With PET-OMATPES (a learned potential that was trained on r²SCAN), at its own relaxed structure and not DFT's, we obtain for Ni3B (Pnma, No. 62) a formation enthalpy of -0.24 eV/atom. In experiments on it, the formation enthalpy is -88.9 kJ/mol (orthorhombic, 298 K).